Crystal, Space group, Case, Functional, Result
SrMg5Bi4, P-3m1, "neutral Mg-on-Sr antisite, 40-atom cell", r2SCAN, mean outward displacement of first-shell atoms from the defect site -0.127 Å; largest host-atom relaxation distance 0.128 Å
SnWNbS6, -, "Se substitutional on S (next to 2 Nb and 1 W) in a sheet, 1 in 30", LDA, N(E) within ~0.4 eV of EF 0.368 states/eV per atom
Ni4PdFe (110) surface, C2/m, 12.8 Å film, HSEsol, work function 4.49 eV
Ti3C2N, C2/m, "Mo substituting for Ti (site 2 of 2), 1 in 15", r²SCAN+D3(BJ)-ATM+SOC, N(E) within ~0.4 eV of EF 0.283 states/eV per atom